Calculated properties

Within SCAN, tetragonal MnAuNi (I4mm, #107) (remark: not the ground state) is found to have a magnetic moment of 1.52 μB/atom.
cubic ZrCoPtZn (F-43m, #216) (on the lattice of ZrCoNiZn) was studied in LDA, where its magnetic moment equals 0.07 μB/atom.
CrZrCN (R3m) was studied in r2SCAN+SOC (remark: not the ground state), where its magnetic moment equals 0.68 μB/atom.
Within PBEsol+SOC, orthorhombic TiMnSn2O8 (Immm, #71) is found to have a magnetic moment of 0.25 μB/atom.
CsCl-type NiMn (+4.5% uniaxial strain along [111], other dimensions held) was studied in r2SCAN+rVV10, where its magnetic moment equals 2.43 μB/atom.
MnHfCl6 (R-3) was studied in LDA, where its magnetic moment equals 0.62 μB/atom.
tetragonal TiNiPt5 (P4/mmm, #123) was studied in BEEF-vdW, where its magnetic moment equals 0.21 μB/atom.
orthorhombic AuCrO2 (Cmcm, #63) was studied in r2SCAN, where its magnetic moment equals 0.00 μB/atom.
tetragonal NbCoNiSi2 (I-4m2, #119) was studied in r2SCAN+SOC, where its magnetic moment equals 0.21 μB/atom.
trigonal LiRuF6 (P312, #149) (+3% biaxial strain in the (11-20) plane) was studied in HSE06, where its magnetic moment equals 0.38 μB/atom.
tetragonal Tl2MnCl5Br (I4mm, #107) was studied in SCAN+rVV10, where its magnetic moment equals 0.33 μB/atom.
Within r2SCAN, TaNiRhZn (I-4m2) (on the lattice of TaIrRhZn) is found to have a magnetic moment of 0.01 μB/atom.